When an H atom (neighbours In at 1.85 Å (which has 4 O); nearest O at 2.55 and 2.62 Å) with the most spin in its sphere at interstitial H (charge 0; as H on metal; nearest metals In at 1.8 Å, Ga at 3.0 Å, Ga at 3.6 Å, Zn at 3.6 Å and Zn at 4.3 Å) in a-InGaZnO<sub>4</sub> at a low density of 4.75 g/cm³ is calculated with DFT-r2SCAN (remark: a learned potential made the glass; the structure isn't a minimum in HSE06; this form is never the stable one in HSE06), the ¹H isotropic hyperfine coupling constant is 868 MHz, the ¹H HFCC (smallest-magnitude principal component) is 867 MHz, the A<sub>mid</sub>(¹H) (hyperfine principal value of intermediate magnitude) is 868 MHz and the principal ¹H hyperfine coupling constant of greatest magnitude is 869 MHz.